Relaxed structures from a DFT study of Cu on Zn's site at the S core of the 30° Shockley partial in ZnS (F-43m)

They can include metastable forms and reference structures, such as a clean host or a free molecule. Learned potentials proposed many of the starting structures, and made any amorphous part.

The defect in the dipole's cell (CuS288Zn287, charge -1), relaxed in r2SCAN:
576
Lattice="20.4859 -18.6917 0.9476 19.2474 18.6917 -1.1336 0 0 15.2456" pbc="T T T"
S 10.457 8.924 -0.548
Zn 12.669 9.676 -0.455
Zn 25.907 9.776 -0.531
S 12.69 12.039 -0.458
S 25.897 12.074 -0.494
S 14.923 5.819 -0.391
S 21.56 5.833 -0.361
Zn 17.119 6.587 -0.358
Zn 23.737 6.642 -0.423
S 17.106 8.929 -0.396
S 23.716 8.956 -0.443
Zn 19.308 9.714 -0.393
S 19.316 12.048 -0.377
Zn 14.911 12.797 -0.388
Zn 21.525 12.85 -0.408
Zn 21.615 3.508 -0.274
S 21.551 15.178 -0.344
Zn 17.18 15.936 -0.305
S 24.026 -0.405 -0.072
Zn 19.603 0.386 -0.088
Zn 26.151 0.44 -0.103
Zn 12.998 0.354 -0.04
S 22.006 -3.503 0.092
Zn 17.539 -2.726 0.085
Zn 24.196 -2.745 0.117
S 15.379 -3.506 0.15
S 28.748 -3.449 0.222
S 13.252 -6.63 0.337
Zn 28.735 -5.839 0.312
Cu 11 -2.732 0.28
Zn 8.859 -5.784 0.547
Zn 30.987 -2.782 0.54
S 8.862 -3.52 0.624
S 35.438 -3.545 0.625
Zn 4.529 -2.704 0.728
S 4.584 -0.368 0.838
S 31.175 -0.403 0.805
S 37.766 -0.413 0.754
Zn 35.603 0.384 0.8
Zn 2.429 0.407 0.912
Zn 9.091 0.284 1.037
S 35.744 2.712 0.98
Zn 4.847 3.508 1.1
Zn 31.47 3.606 1.111
S 31.448 5.896 1.177
Zn 29.251 0.627 1.315
S 9.326 2.676 1.277
S 29.255 2.87 1.348
Zn 7.125 6.587 1.274
S 11.564 5.765 1.428
Zn 27.025 6.697 1.353
S 27.016 8.992 1.363
Zn 24.816 12.875 1.417
Zn 11.571 3.365 1.482
S 24.858 5.857 1.48
Zn 13.766 6.543 1.501
Zn 20.436 6.61 1.543
S 13.778 8.908 1.458
S 20.416 8.939 1.512
Zn 15.985 9.681 1.507
Zn 22.612 9.742 1.467
S 16.007 12.03 1.518
S 22.608 12.062 1.492
Zn 18.22 12.817 1.532
S 16.129 2.712 1.618
S 22.74 2.716 1.64
Zn 18.307 3.487 1.641
Zn 24.887 3.545 1.558
S 18.249 5.824 1.555
S 18.257 15.156 1.595
Zn 20.479 15.96 1.571
S 20.733 -0.4 1.832
S 27.325 -0.389 1.832
Zn 16.298 0.371 1.814
Zn 22.892 0.393 1.817
S 14.154 -0.404 1.869
S 23.087 -15.944 2.029
S 18.684 -3.504 1.997
S 25.357 -3.494 2.042
Zn 14.196 -2.737 2.04
Zn 20.862 -2.733 1.984
Zn 18.711 -15.172 2.058
S 18.763 -12.841 2.126
S 25.377 -12.83 2.129
Zn 20.975 -12.055 2.103
S 20.986 -9.717 2.12
Zn 23.194 -8.95 2.132
S 16.55 -6.611 2.135
S 23.185 -6.604 2.093
Zn 25.389 -5.852 2.133
Zn 18.734 -5.83 2.084
Zn 27.563 -2.758 2.09
Zn 14.41 -12.028 2.205
S 14.388 -9.725 2.236
S 27.622 -9.736 2.205
Zn 16.579 -8.926 2.159
S 29.848 -6.612 2.237
Zn 12.149 -5.794 2.249
S 12.073 -3.535 2.164
Zn 29.837 -8.988 2.292
Zn 9.973 -8.912 2.383
S 9.956 -6.625 2.427
Zn 32.073 -5.889 2.391
S 32.108 -3.523 2.448
Zn 34.351 -2.774 2.533
Zn 7.806 -2.719 2.515
S 5.567 -3.507 2.628
S 34.478 -0.425 2.694
Zn 32.35 0.428 2.733
Zn 38.878 0.393 2.669
S 1.31 -0.391 2.808
S 7.809 -0.41 2.807
Zn 5.695 0.398 2.761
Zn 34.697 3.529 2.895
S 5.928 2.744 3.015
S 32.481 2.735 3
Zn 30.351 6.686 3.098
Zn 8.201 3.434 3.153
S 8.219 5.812 3.192
S 28.145 5.924 3.247
Zn 28.118 3.642 3.266
Zn 10.447 6.538 3.316
S 10.454 8.918 3.263
Zn 25.907 9.774 3.277
S 25.897 12.075 3.315
S 12.769 2.675 3.426
S 14.913 5.806 3.419
Zn 23.737 6.642 3.388
S 17.101 8.922 3.416
S 23.717 8.957 3.368
Zn 12.667 9.673 3.356
Zn 19.303 9.71 3.418
S 12.688 12.036 3.353
S 19.312 12.044 3.435
Zn 14.909 12.795 3.423
Zn 21.521 12.846 3.404
S 26.01 2.742 3.469
Zn 14.953 3.453 3.499
Zn 21.615 3.507 3.538
S 21.559 5.833 3.451
Zn 17.11 6.579 3.452
S 21.543 15.174 3.47
Zn 17.178 15.935 3.506
S 19.447 2.714 3.559
S 10.922 -0.522 3.676
S 17.441 -0.398 3.735
S 24.026 -0.407 3.739
Zn 19.601 0.384 3.722
Zn 26.151 0.439 3.709
Zn 12.985 0.327 3.777
Zn 22.003 -15.17 3.938
S 22.006 -3.504 3.902
Zn 17.542 -2.728 3.893
Zn 24.196 -2.747 3.928
S 19.779 -15.963 3.958
S 22.063 -12.83 4.007
Zn 24.285 -12.065 4.034
Zn 17.683 -12.048 4.038
S 24.303 -9.713 4.043
Zn 19.88 -8.941 4.026
S 19.86 -6.609 3.993
Zn 15.426 -5.82 4.042
Zn 22.054 -5.843 3.991
S 15.38 -3.509 3.953
S 28.748 -3.448 4.034
S 15.478 -12.846 4.101
S 17.681 -9.724 4.06
Zn 26.52 -8.964 4.103
S 13.257 -6.641 4.143
S 26.524 -6.598 4.053
Zn 28.735 -5.838 4.125
Zn 11.044 -2.741 4.105
Zn 13.284 -8.935 4.151
S 11.081 -9.712 4.273
Zn 8.863 -5.828 4.344
S 8.841 -3.54 4.426
S 35.436 -3.547 4.436
Zn 30.987 -2.781 4.352
Zn 4.516 -2.709 4.545
S 31.176 -0.403 4.617
S 37.763 -0.413 4.565
Zn 35.601 0.384 4.611
S 4.566 -0.376 4.661
Zn 2.414 0.407 4.728
Zn 9.144 0.295 4.797
S 35.744 2.712 4.792
Zn 4.84 3.505 4.923
Zn 31.469 3.605 4.923
S 31.447 5.896 4.99
Zn 29.252 0.627 5.127
S 9.328 2.673 5.067
Zn 7.124 6.581 5.093
S 29.255 2.87 5.159
S 11.562 5.761 5.238
Zn 27.024 6.693 5.164
S 27.014 8.989 5.173
Zn 24.816 12.87 5.232
Zn 11.571 3.364 5.291
S 24.857 5.855 5.291
Zn 13.764 6.539 5.313
S 13.775 8.904 5.269
S 20.414 8.937 5.322
Zn 15.983 9.678 5.318
Zn 22.61 9.74 5.279
S 16.004 12.027 5.329
S 22.608 12.06 5.303
Zn 18.216 12.814 5.344
S 16.122 2.708 5.426
Zn 24.887 3.544 5.37
S 18.245 5.821 5.365
Zn 20.433 6.608 5.354
S 18.252 15.153 5.406
Zn 20.471 15.959 5.384
S 22.74 2.715 5.452
Zn 18.301 3.484 5.45
S 20.733 -0.401 5.642
S 27.325 -0.389 5.643
Zn 16.305 0.371 5.627
Zn 22.892 0.392 5.627
S 14.162 -0.411 5.688
S 23.08 -15.945 5.844
S 18.685 -3.505 5.807
Zn 20.863 -2.733 5.795
Zn 18.71 -15.172 5.87
S 18.763 -12.841 5.938
S 25.375 -12.834 5.943
Zn 20.975 -12.055 5.917
S 20.986 -9.718 5.932
Zn 23.194 -8.951 5.946
S 16.552 -6.614 5.945
S 23.185 -6.605 5.905
Zn 25.389 -5.854 5.948
Zn 18.736 -5.832 5.895
S 25.357 -3.495 5.854
Zn 27.562 -2.759 5.902
Zn 14.246 -2.733 5.854
Zn 14.41 -12.031 6.017
S 14.388 -9.727 6.049
S 27.622 -9.741 6.019
Zn 16.58 -8.93 5.97
S 29.847 -6.615 6.048
S 12.111 -3.573 6.023
Zn 29.837 -8.993 6.104
Zn 12.156 -5.855 6.057
Zn 9.974 -8.929 6.193
S 9.955 -6.637 6.236
Zn 32.072 -5.891 6.202
S 32.107 -3.524 6.26
Zn 34.35 -2.775 6.345
Zn 7.799 -2.703 6.349
S 5.573 -3.511 6.436
S 34.478 -0.425 6.506
Zn 32.351 0.427 6.546
Zn 38.87 0.394 6.481
S 1.299 -0.393 6.621
S 7.828 -0.402 6.556
Zn 5.705 0.389 6.574
Zn 34.697 3.527 6.708
S 5.934 2.736 6.827
S 32.481 2.735 6.812
Zn 30.351 6.685 6.911
Zn 8.211 3.414 6.968
S 8.223 5.796 7.004
Zn 28.118 3.642 7.078
S 28.144 5.924 7.059
Zn 10.447 6.531 7.13
S 10.454 8.912 7.074
Zn 25.905 9.766 7.09
S 25.894 12.067 7.127
S 12.767 2.669 7.235
S 14.911 5.803 7.23
Zn 23.735 6.638 7.199
S 17.1 8.92 7.227
S 23.714 8.953 7.179
Zn 12.665 9.67 7.168
Zn 19.301 9.707 7.229
S 12.688 12.033 7.165
S 19.31 12.042 7.246
Zn 14.907 12.794 7.235
Zn 21.519 12.843 7.216
S 26.01 2.743 7.281
Zn 14.951 3.449 7.31
Zn 21.614 3.506 7.348
S 21.558 5.831 7.261
Zn 17.107 6.577 7.264
S 21.54 15.17 7.277
Zn 17.177 15.934 7.319
S 19.445 2.714 7.369
S 10.919 -0.533 7.513
S 17.446 -0.4 7.548
Zn 19.605 0.384 7.534
Zn 26.151 0.439 7.52
S 24.025 -0.406 7.55
Zn 12.98 0.321 7.589
S 22.006 -3.504 7.714
Zn 17.55 -2.728 7.705
Zn 24.196 -2.746 7.74
S 19.778 -15.963 7.771
Zn 22.003 -15.171 7.756
S 22.063 -12.83 7.821
Zn 19.879 -8.941 7.838
S 19.86 -6.609 7.805
Zn 22.054 -5.843 7.803
S 15.386 -3.515 7.769
S 28.747 -3.451 7.846
S 15.477 -12.847 7.914
Zn 24.288 -12.07 7.852
Zn 17.682 -12.048 7.85
S 17.68 -9.724 7.872
S 24.303 -9.717 7.857
Zn 26.523 -8.974 7.922
S 26.524 -6.606 7.866
Zn 15.432 -5.828 7.854
Zn 28.734 -5.841 7.937
Zn 13.285 -8.942 7.966
S 13.259 -6.645 7.962
Zn 11.021 -2.737 7.96
S 11.08 -9.711 8.088
Zn 8.86 -5.844 8.16
S 8.835 -3.561 8.231
S 35.435 -3.548 8.248
Zn 30.986 -2.783 8.163
Zn 4.515 -2.712 8.355
S 31.175 -0.404 8.428
S 37.763 -0.414 8.381
Zn 35.601 0.384 8.424
S 4.557 -0.384 8.459
Zn 2.413 0.407 8.534
Zn 9.11 0.261 8.624
S 35.743 2.712 8.604
Zn 4.857 3.493 8.744
Zn 31.469 3.606 8.735
S 31.447 5.896 8.802
Zn 29.251 0.627 8.938
S 9.339 2.649 8.877
Zn 7.139 6.549 8.921
S 29.255 2.87 8.971
S 11.564 5.755 9.05
Zn 27.024 6.694 8.977
S 27.014 8.99 8.987
Zn 24.811 12.862 9.047
Zn 11.575 3.354 9.109
S 24.857 5.856 9.102
Zn 13.764 6.538 9.125
S 13.776 8.902 9.081
S 20.413 8.935 9.134
Zn 15.983 9.678 9.13
Zn 22.608 9.736 9.091
S 16.005 12.027 9.141
S 22.604 12.054 9.114
S 16.124 2.709 9.236
Zn 24.887 3.545 9.181
S 18.245 5.821 9.175
Zn 20.433 6.607 9.165
Zn 18.218 12.815 9.156
S 18.255 15.154 9.218
Zn 20.476 15.959 9.195
S 22.74 2.716 9.263
Zn 18.303 3.485 9.261
Zn 16.311 0.373 9.44
Zn 22.893 0.393 9.439
S 14.171 -0.413 9.492
S 20.734 -0.4 9.455
S 27.324 -0.389 9.455
S 18.687 -3.504 9.62
Zn 20.864 -2.732 9.607
S 23.089 -15.947 9.656
Zn 18.709 -15.172 9.683
S 18.761 -12.841 9.75
Zn 20.973 -12.055 9.729
S 20.984 -9.717 9.744
S 23.184 -6.604 9.716
Zn 18.736 -5.831 9.708
S 25.356 -3.495 9.665
Zn 27.562 -2.759 9.713
Zn 14.251 -2.734 9.674
S 25.381 -12.843 9.758
Zn 14.41 -12.032 9.83
S 27.625 -9.763 9.834
Zn 23.192 -8.95 9.756
Zn 16.58 -8.93 9.783
S 16.552 -6.614 9.76
Zn 25.388 -5.853 9.758
S 12.115 -3.57 9.837
S 14.389 -9.728 9.863
Zn 29.834 -8.997 9.915
S 29.846 -6.619 9.859
Zn 12.152 -5.853 9.881
Zn 9.973 -8.923 10.01
Zn 32.071 -5.893 10.013
S 9.952 -6.631 10.056
S 32.107 -3.526 10.071
Zn 7.775 -2.688 10.147
S 5.559 -3.525 10.244
Zn 34.349 -2.776 10.157
S 34.477 -0.426 10.318
Zn 38.879 0.392 10.295
S 1.309 -0.394 10.435
S 7.831 -0.437 10.359
Zn 5.744 0.358 10.358
Zn 32.35 0.427 10.357
Zn 34.697 3.528 10.52
S 5.95 2.716 10.644
S 32.481 2.735 10.624
Zn 30.351 6.689 10.724
Zn 8.249 3.308 10.817
S 8.236 5.741 10.827
Zn 28.118 3.643 10.889
S 28.145 5.925 10.871
Zn 10.44 6.528 10.936
S 10.453 8.91 10.884
Zn 25.908 9.773 10.905
S 25.897 12.072 10.941
S 14.917 5.805 11.04
Zn 23.737 6.641 11.012
S 17.103 8.923 11.038
S 23.717 8.955 10.991
Zn 12.664 9.67 10.978
Zn 19.304 9.71 11.041
S 12.688 12.034 10.976
Zn 14.908 12.795 11.046
Zn 21.523 12.846 11.028
S 12.774 2.667 11.051
S 26.01 2.743 11.092
Zn 14.952 3.45 11.122
S 21.559 5.833 11.073
Zn 17.112 6.579 11.075
S 19.313 12.044 11.057
S 21.546 15.174 11.09
Zn 17.179 15.935 11.13
S 19.447 2.716 11.18
Zn 21.615 3.507 11.16
S 10.892 -0.504 11.323
Zn 19.605 0.386 11.347
Zn 26.151 0.439 11.331
S 17.446 -0.396 11.362
S 24.025 -0.406 11.362
Zn 12.981 0.296 11.389
S 22.005 -3.503 11.526
Zn 17.55 -2.726 11.518
S 19.78 -15.963 11.581
Zn 22.005 -15.173 11.564
S 22.063 -12.831 11.631
Zn 19.878 -8.94 11.65
S 19.859 -6.608 11.617
Zn 22.053 -5.842 11.614
S 15.389 -3.509 11.584
Zn 24.195 -2.745 11.551
S 15.477 -12.846 11.726
Zn 24.286 -12.068 11.656
Zn 17.682 -12.047 11.662
S 17.68 -9.723 11.685
S 24.303 -9.715 11.665
Zn 26.522 -8.97 11.723
S 26.524 -6.603 11.674
Zn 15.427 -5.821 11.667
Zn 28.734 -5.841 11.747
S 28.747 -3.451 11.656
Zn 13.285 -8.935 11.779
S 13.259 -6.641 11.777
Zn 11.031 -2.721 11.788
S 11.08 -9.708 11.902
Zn 8.86 -5.816 11.986
S 8.827 -3.535 12.042
Zn 30.986 -2.783 11.974
S 35.437 -3.547 12.059
Zn 4.524 -2.708 12.168
S 31.175 -0.403 12.24
S 37.765 -0.414 12.191
Zn 35.603 0.384 12.235
S 4.587 -0.377 12.275
Zn 2.436 0.404 12.346
S 35.744 2.712 12.415
Zn 4.854 3.5 12.534
Zn 31.469 3.607 12.546
S 31.447 5.897 12.613
Zn 29.251 0.627 12.75
Zn 7.135 6.568 12.699
S 9.409 2.638 12.766
S 29.255 2.871 12.783
Zn 27.025 6.698 12.788
S 27.017 8.993 12.799
Zn 11.607 3.416 12.921
S 11.58 5.794 12.861
S 24.858 5.857 12.914
Zn 13.783 6.557 12.935
S 13.783 8.917 12.892
S 20.416 8.94 12.945
Zn 15.99 9.686 12.941
Zn 22.612 9.743 12.902
S 22.61 12.062 12.925
Zn 24.819 12.876 12.86
S 16.128 2.714 13.049
Zn 24.888 3.546 12.993
S 18.249 5.825 12.988
Zn 20.436 6.61 12.976
S 16.008 12.033 12.952
Zn 18.222 12.818 12.966
S 18.259 15.157 13.029
Zn 20.48 15.961 13.005
Zn 9.803 0.25 13.149
S 22.741 2.717 13.074
Zn 18.305 3.488 13.073
S 14.163 -0.406 13.309
S 20.734 -0.399 13.267
S 27.325 -0.389 13.266
Zn 16.303 0.376 13.252
Zn 22.893 0.393 13.251
S 18.685 -3.502 13.434
Zn 20.862 -2.732 13.419
S 23.091 -15.946 13.465
Zn 18.71 -15.172 13.493
Zn 20.974 -12.054 13.538
S 23.184 -6.604 13.527
Zn 18.734 -5.829 13.52
S 25.356 -3.494 13.476
Zn 27.562 -2.758 13.524
Zn 14.218 -2.737 13.485
S 18.762 -12.841 13.561
S 25.38 -12.836 13.561
Zn 14.41 -12.028 13.642
S 20.985 -9.717 13.555
S 27.625 -9.75 13.636
Zn 16.579 -8.926 13.595
Zn 23.193 -8.95 13.566
S 16.551 -6.611 13.572
Zn 25.388 -5.852 13.567
S 14.388 -9.725 13.676
Zn 29.837 -8.994 13.724
S 29.847 -6.616 13.67
Zn 12.144 -5.798 13.688
S 12.096 -3.535 13.662
Zn 9.973 -8.907 13.822
Zn 32.072 -5.891 13.824
S 9.953 -6.619 13.871
S 32.108 -3.524 13.882
Zn 34.351 -2.775 13.967
Zn 7.819 -2.705 14.004
S 5.575 -3.508 14.056
S 34.478 -0.425 14.129
Zn 38.882 0.393 14.103
S 1.314 -0.391 14.243
S 7.827 -0.407 14.243
Zn 5.727 0.415 14.173
Zn 32.351 0.428 14.168
Zn 34.697 3.528 14.33
S 32.482 2.735 14.434
S 5.951 2.755 14.446
Zn 30.351 6.691 14.533
Zn 8.236 3.437 14.591
S 8.228 5.814 14.626
Zn 28.119 3.644 14.701
S 28.145 5.926 14.682
Zn 10.452 6.545 14.752
S 12.79 2.704 14.865
S 26.011 2.744 14.904
Zn 14.973 3.468 14.938
S 19.447 2.716 14.992
S 10.912 -0.472 15.142
S 17.444 -0.396 15.172
S 19.781 -15.963 15.392
Zn 22.006 -15.171 15.371
S 22.064 -12.83 15.441
S 19.86 -6.608 15.428
Zn 22.054 -5.842 15.425
S 15.478 -12.846 15.536
Zn 24.287 -12.066 15.464
Zn 17.682 -12.047 15.473
S 17.68 -9.723 15.495
S 24.303 -9.714 15.475
Zn 26.522 -8.968 15.531
Zn 19.879 -8.94 15.461
S 26.524 -6.601 15.484
Zn 15.42 -5.816 15.478
Zn 13.281 -8.922 15.588
S 11.081 -9.707 15.71
